Simulation summary

Compound	Symmetry	expt.	Functional	ΔE_f [eV atom⁻¹]
cubic lead fluoride	-	formation enthalpy -161.6 kcal/mol (β, 298 K)	DFT-PBEsol	-2.33
CdMoTeO6	P-421m	-	LAK	-1.76
In6S7	P21/m	-	MS2	-0.54
K2CuNbS4	Fddd	-	DFT (r2SCAN)	-1.24
CsCl-type cesium iodide	-	formation enthalpy -346.6 kJ/mol (298 K)	PBE0	-1.70
KBaB5O9	No. 14	-	PBE+D3	-2.59
NaB15	No. 74	-	SCAN	-0.07
Mo5Ge3	P63/mcm	-	vdW-DF2	0.22